First-principles data

HCO adsorbed on Ru(0001) precovered with 1.3 (EtCp) per nm² (1.59 nm² cell) was studied in optB88-vdW//rev-vdW-DF2 (remark: the same calculation in rev-vdW-DF2 missed its lab check on clean surfaces; an adsorbed state may be short-lived), where its formation energy (gas-phase references: CH4, H2O, H2) equals 1.00 eV. Within HISS, fluorine substituting for oxygen in amorphous InGaZnO4 with a low density of 4.75 g/cm³ (O site, original bond lengths 1.82 Å (Ga), 2.07 Å (In), 2.17 Å (In), Fermi energy at the CBM, relative to ½F2 and ½O2) (remark: a learned potential made the glass; not checked against measurements; one site in one model) is found to have an E^f (q = +1) of -0.18 eV and an E^f (q = -1) of -0.73 eV. Within r2SCAN+rVV10//rev-vdW-DF2, CH3NH adsorbed on Mo(321) (remark: the same calculation in rev-vdW-DF2 missed its lab check) is found to have a formation energy (gas-phase references: CH4, NH3, H2) of -0.84 eV. NH2 adsorbed on Ir(111) precovered with 13.6 F per nm² (1.03 nm² cell) was studied in RPBE//rev-vdW-DF2 (remark: the same calculation in rev-vdW-DF2 missed its lab check on clean surfaces), where its formation energy (reference species: NH3(g), H2(g)) equals -0.40 eV and its ΔE_ads relative to the clean surface (positive = weaker adsorption) equals -0.48 eV. CH3CHC adsorbed on Si-terminated NiSi2(111) was studied in optB88-vdW//rev-vdW-DF2 (remark: the same calculation in rev-vdW-DF2 missed its lab check), where its formation energy (reference species: CH4(g), H2(g)) equals 3.23 eV. Within HISS, F at an interstitial site in amorphous In-Ga-Zn oxide (In:Ga:Zn = 4:1:1 at. ratio) (site occupied as fluoride at defect charge -1, F shared by two In cations 2.09 and 2.13 Å away, electron chemical potential at the CBM, ½F2 reference state) (remark: a learned potential made the glass; not checked against measurements; one site in one model) is found to have an E^f (q = -1) of -4.11 eV. Rh(CH2CHCH2)(CH2CHCH) on Rh(211) was studied in RPBE//rev-vdW-DF2 (remark: the same calculation in rev-vdW-DF2 missed its lab check), where its formation energy relative to Rh(s), CH4(g) and H2(g) equals 6.30 eV. cyclo[CH(Si)CHCHCHCH] adsorbed on Ni/Si-terminated NiSi(010) (axes b < a < c) was studied in r2SCAN+rVV10//rev-vdW-DF2 (remark: the same calculation in rev-vdW-DF2 missed its lab check), where its formation energy (gas-phase references: SiH4, CH4, H2) equals 4.97 eV. Within rev-vdW-DF2, MoH2Cp adsorbed on Si-terminated tetragonal MoSi2(112) (remark: this method missed its lab check; some starts fell apart, so it may be short-lived) is found to have a formation energy relative to Mo(s), CH4(g) and H2(g) of 4.09 eV. Within r2SCAN+rVV10//rev-vdW-DF2, Ni(tmeda) adsorbed on Ni-terminated δ-Ni2Si(100) (axes b < a < c) (tmeda: tetramethylethylenediamine) (remark: the same calculation in rev-vdW-DF2 missed its lab check) is found to have a formation energy referenced to solid Ni and gas-phase CH4, NH3 and H2 of 3.77 eV. Within DFT (r2SCAN), interstitial O in amorphous In-Ga-Zn oxide (In:Ga:Zn = 1:1:2) (at a site where it rests at charge 0 as a peroxide ion, with O bonded to Ga at 1.90 Å, In at 2.47 Å, and O bonded to Ga at 1.89 Å, Zn at 2.03 Å, Fermi level at the conduction band minimum, against ½O2) (remark: a learned potential made the glass; not checked against measurements, and a related check on crystals missed; one site in one model) is found to have an E^f (q = 0) of 0.78 eV. Within RPBE//rev-vdW-DF2, RuF2 adspecies on the Al termination of RuAl(100) (remark: the same calculation in rev-vdW-DF2 missed its lab check) is found to have a formation energy relative to Ru(s), HF(g) and H2(g) of -1.22 eV.